DFT results

- Mg₂AuAg (110) (Fm3̄m), 13.8 Å thick film: HSE06 N(E) within ~0.2 eV of E_F 0.301 states/eV per atom
- FeRh3Al2 (P4/mmm), (101) surface, 11.2 Å film: HSE06 N(E) within ~0.2 eV of E_F 0.166 states/eV per atom, DOS spin polarization near E_F 1.90 %, maximum local spin moment 3.728 μ_B
- MnAlB (C2/m), (010) surface, 5.8 Å film: r2SCAN+rVV10 N(E) within ~0.2 eV of E_F 0.299 states/eV per atom, DOS spin polarization near E_F -67.65 %, maximum local spin moment 3.050 μ_B
- Zr₃PdZn₂ (P4/mmm): HSE06 N(E) within ~0.2 eV of E_F 0.672 states/eV per atom